With RPBE ΔSCF on r2SCAN+rVV10 geometries, we obtain for a Mg atom (in C5H5Mg; bonded to 5 C, and to 2 Ru and Al of the surface) of reacted MgCp2 (split into C5H5Mg (on Al and Ru) and C5H5 (on Ru)) on clean RuAl(110) (coverage 1.00 per nm²) (remark: not checked against measurements; other products may be lower) a core-level Mg 2p3/2 binding-energy shift (relative to Mg bonded to 10 C in gaseous MgCp2, after adding the adsorbate-free surface's work function) of -2.38 eV.
With GGA-PBEsol, we obtain for P42/nmc tetragonal HfO₂, Sr on 3.12% of cation sites, compensating O vacancies on 1.56% of O sites (clamped to the polar phase's (001) plane at -2% biaxial strain, in its own lowest orientation, one quasi-random Hf31SrO63 cell) (remark: the same calculation in r2SCAN+rVV10 missed its lab check; the tetragonal cell is distorted, and is tetragonal only on average) an energy difference from the polar Pca2_1 film, E − E_film(Pca2_1) of 42.4 meV per formula unit.